ZnSe (F-43m) with Cl replacing 3.12% of the Se atoms (6.9×10²⁰ cm⁻³), periodic doping, neutral charge state, lattice vectors held at pristine r2SCAN values, -43m symmetry at the dopant | r2SCAN (remark: not checked against measurements) | mean nearest-neighbour distance of chlorine 2.601 Å | distance of Cl from the ideal lattice position 0.00 Å | avg. NN bond length of the replaced host atom (undoped) 2.454 Å